Computed values

Crystal; Method; Remark; Dissociation energy (T = 0 K) [eV]
gas-phase dissociation CrCpF⁻ → CrF + Cp⁻; ωB97M-V//ωB97X-D3(BJ); not checked against measurements; 2.24
the gas-phase dissociation SbMe2(OiPr)⁺ → SbMe(OiPr) + CH3⁺; ωB97M-V//ωB97X-D3(BJ); not checked against measurements; 4.25
gas-phase dissociation LaH(tBu)2⁺ → LaH(tBu) + tBu⁺; ωB97M-V//ωB97X-D3(BJ); not checked against measurements; 2.98
the gas-phase dissociation TeMe(SMe)⁺ → TeMe + SMe⁺ (rearranged); ωB97M-V//ωB97X-D3(BJ); not checked against measurements; 2.28